PdNiGeSi (Pmc2$_{1}$, orthorhombic) | AM05 | heat of formation -0.51 eV per atom
Te (P41) | rVV10 | calculated direct band gap 0.550 eV [experiment: Te (hexagonal, P3121): band gap = 0.33 eV]
Zr$_{4}$Ti$_{2}$O$_{3}$ (C2/m, monoclinic) | SevenNet-0 (machine-learned potential) | mean atomic volume 14.3 Å³/atom
HfNbC (Pmn2$_{1}$, orthorhombic) | HSE03 | mean atomic volume 15.1 Å³/atom
TaNbW2BC (P1) | SG4 | electronic density of states near the Fermi level (within about 0.4 eV) 0.373 states/eV per atom
Pb5S4Te (R-3m), -2% biaxial strain in the (11-20) plane | PBE0 | calculated bandgap 1.22 eV
WSeCl$_{4}$ (P$\bar{1}$, triclinic) | DD-r2SCANH | calculated bandgap 3.07 eV
Sn$_{3}$PtS$_{6}$Se$_{2}$ (P3m1, trigonal) | r2SCAN+rVV10 | unit-cell parameter a 3.670 angstrom | c lattice constant 23.58 angstrom | mass per unit volume 5.442 g/cm3 | nearest-neighbor distance averaged over all atoms 2.551 angstrom
RbVBr$_{6}$ (C2/m, monoclinic) | DFT-r2SCAN | mean atomic volume 34.4 Å³/atom
GaAlNAs (Pmn2$_{1}$, orthorhombic) | DFT-PBEsol | mean atomic volume 16.1 Å³/atom
InFeBr6 (P-1) | MS1 | calculated bandgap 0.98 eV
C3Si (Pmma) | DFT-PBEsol | heat of formation 0.42 eV per atom